DFT results

Crystal  Functional  Binding energy between the layers [meV/Å^2]  d_int [Å]  Interface dipole Δ [eV]
1L-PtSe2/1L-InSe  r²SCAN+rVV10  12.9  3.47  0.0204
1L-Mo0.5W0.5Se2/1L-MoS2  r²SCAN+rVV10  17.6  3.49  -0.0339
1L-MgAl2S4/1L-ZrNI  r²SCAN+rVV10  13.6  3.68  -0.0176
1L-GeH/1L-BiBrTe  r²SCAN+rVV10  8.03  2.83  0.0335
1L-BN/1L-PbI2  r²SCAN+rVV10  11.4  3.57  -0.0887
1L-SnSe/1L-PtSSe  r²SCAN+rVV10  20.4  3.26  -0.197
1L-BiOCl/1L-Mo0.5W0.5S2  r²SCAN+rVV10  14.1  3.32  -0.0610
1L-SbI3/1L-BiOBr  r²SCAN+rVV10  9.92  3.63  0.0138
1L-Sb2Te2Se/1L-SnS2  r²SCAN+rVV10  13.6  3.50  -0.158
1L-HfNBr/1L-SnS  r²SCAN+rVV10  14.8  3.51  -0.128
1L-ZrSe2/1L-MoTe2  r²SCAN+rVV10  15.9  3.61  0.202
1L-WTe2/1L-Mo0.5W0.5S2  r²SCAN+rVV10  17.7  3.65  -0.102